Simulation summary

formula, symmetry, method, result
TiRu4Si3, "Pmmm, No. 47", r2SCAN meta-GGA, number of 3d electrons per titanium atom in filled states 2.8; EF-referenced center of mass of the occupied Ti 3d partial DOS -3.47 eV; number of 4d electrons per ruthenium atom in filled states 7.5; EF-referenced center of mass of the occupied Ru 4d partial DOS -3.52 eV; number of 3p electrons per silicon atom in filled states 2.6; EF-referenced center of mass of the occupied Si 3p partial DOS -5.33 eV
Pt3Cu4, "Imm2, No. 44", r2SCAN meta-GGA, number of 5d electrons per platinum atom in filled states 9.1; EF-referenced center of mass of the occupied Pt 5d partial DOS -3.18 eV; number of 3d electrons per copper atom in filled states 9.8; EF-referenced center of mass of the occupied Cu 3d partial DOS -2.56 eV
NiGa2MoO6, "C2/c, No. 15", r²SCAN+U, "number of 4d electrons per molybdenum atom in filled states 3.7; molybdenum 4d band centre (filled states only, valence band top at zero) -3.52 eV; number of 2p electrons per oxygen atom in filled states 5.0; oxygen 2p band centre (filled states only, valence band top at zero) -3.77 eV"
CoRh3, "Pm-3m, No. 221", r2SCAN meta-GGA, number of 3d electrons per cobalt atom in filled states 7.5; EF-referenced center of mass of the occupied Co 3d partial DOS -3.11 eV; number of 4d electrons per rhodium atom in filled states 8.2; EF-referenced center of mass of the occupied Rh 4d partial DOS -2.98 eV
La3As2, "R-3m, No. 166", r²SCAN+rVV10, number of 5d electrons per lanthanum atom in filled states 2.0; number of 4f electrons per lanthanum atom in filled states 0.1; EF-referenced center of mass of the occupied La 4f partial DOS -1.73 eV; number of 4s electrons per arsenic atom in filled states 1.5; EF-referenced center of mass of the occupied As 4s partial DOS -10.27 eV; number of 4p electrons per arsenic atom in filled states 3.7
Rb3InOS2, C2/m, r²SCAN+rVV10, "number of 4p electrons per rubidium atom in filled states 6.0; rubidium 4p band centre (filled states only, valence band top at zero) -10.25 eV; number of 5s electrons per indium atom in filled states 0.8; indium 5s band centre (filled states only, valence band top at zero) -4.78 eV; number of 5p electrons per indium atom in filled states 1.3; indium 5p band centre (filled states only, valence band top at zero) -3.98 eV"
KTlBeBr4, "P21/m, No. 11", r²SCAN+rVV10, "number of 3p electrons per potassium atom in filled states 6.0; potassium 3p band centre (filled states only, valence band top at zero) -11.95 eV; number of 6s electrons per thallium atom in filled states 2.0; thallium 6s band centre (filled states only, valence band top at zero) -3.07 eV; number of 6p electrons per thallium atom in filled states 0.7; number of 4p electrons per bromine atom in filled states 5.4"
LiMnF5, "Pmmn, No. 59", r²SCAN+U, "number of 3d electrons per manganese atom in filled states 4.5; manganese 3d band centre (filled states only, valence band top at zero) -3.70 eV; number of 2p electrons per fluorine atom in filled states 5.6; fluorine 2p band centre (filled states only, valence band top at zero) -2.01 eV"
ScPdSn, P-62m, r2SCAN meta-GGA, number of 3d electrons per scandium atom in filled states 1.8; EF-referenced center of mass of the occupied Sc 3d partial DOS -2.29 eV; number of 4d electrons per palladium atom in filled states 9.3; EF-referenced center of mass of the occupied Pd 4d partial DOS -3.86 eV; number of 5s electrons per tin atom in filled states 1.4; EF-referenced center of mass of the occupied Sn 5s partial DOS -8.13 eV
C2H5O6P, "P21/c, No. 14", r²SCAN+rVV10, "number of 2p electrons per carbon atom in filled states 2.2; carbon 2p band centre (filled states only, valence band top at zero) -5.08 eV; number of 1s electrons per hydrogen atom in filled states 0.5; hydrogen 1s band centre (filled states only, valence band top at zero) -5.87 eV; number of 3p electrons per phosphorus atom in filled states 1.1; phosphorus 3p band centre (filled states only, valence band top at zero) -5.57 eV"
TlPbBr2Cl, "Cmcm, No. 63", r²SCAN+rVV10, "number of 6s electrons per thallium atom in filled states 2.0; thallium 6s band centre (filled states only, valence band top at zero) -3.31 eV; number of 6p electrons per thallium atom in filled states 0.8; number of 6s electrons per lead atom in filled states 2.0; lead 6s band centre (filled states only, valence band top at zero) -6.31 eV; number of 6p electrons per lead atom in filled states 1.3"
Ag5AlCl8, "I-4m2, No. 119", r²SCAN+rVV10, "number of 4d electrons per silver atom in filled states 9.9; silver 4d band centre (filled states only, valence band top at zero) -2.54 eV; number of 3p electrons per aluminum atom in filled states 1.5; number of 3p electrons per chlorine atom in filled states 5.5; chlorine 3p band centre (filled states only, valence band top at zero) -3.42 eV"